Mg2In5 (C2/c) by RPBE (remark: +0.37 eV on another face) -> N adsorption energy (RPBE) -0.18 eV
Hf2ZnN (Cmcm), (150) surface by RPBE -> N adsorption energy (RPBE) -2.67 eV
Sr4Bi3 (I-43d), (100) surface by RPBE -> N adsorption energy (RPBE) 1.47 eV
chalcopyrite MgGeAs2 by RPBE -> N adsorption energy (RPBE) 1.41 eV
(110) half-Heusler MgCuSb surface by RPBE -> N adsorption energy (RPBE) 0.93 eV
Ho5ZnIn4 (P4/mmm), (110) surface by RPBE -> N adsorption energy (RPBE) -1.18 eV
(110) tetragonal EuPb surface (No. 123) by RPBE -> N adsorption energy (RPBE) 0.33 eV
Sc6As2S (P-62m), (10-10) surface by RPBE -> N adsorption energy (RPBE) -2.77 eV
(112) monoclinic La3Au4In7 surface (No. 12) by RPBE -> N adsorption energy (RPBE) -0.20 eV, O adsorption energy (RPBE) -1.05 eV, ΔE_N* − ΔE_O* (RPBE) 0.85 eV
(010) orthorhombic Sr7Sn3O2 surface (No. 65) by RPBE -> N adsorption energy (RPBE) 0.60 eV
(112) orthorhombic CaNiIn4 surface (No. 63) by RPBE -> N adsorption energy (RPBE) 0.50 eV
(0001) trigonal HfZrO surface (No. 156) by RPBE -> N adsorption energy (RPBE) -2.29 eV
(021) orthorhombic LaBi2 surface (No. 63) by RPBE -> N adsorption energy (RPBE) 0.30 eV
(10-10) hexagonal InTi4N3 surface (No. 194) by RPBE -> N adsorption energy (RPBE) -1.01 eV
(111) cubic Nb3W5 surface (No. 229), slab: large by RPBE -> N adsorption energy (RPBE) -1.57 eV, O adsorption energy (RPBE) -1.60 eV, ΔE_N* − ΔE_O* (RPBE) 0.03 eV
orthorhombic Ti3NbIn2 (No. 65) by RPBE (remark: −2.98 eV on another face) -> N adsorption energy (RPBE) -2.60 eV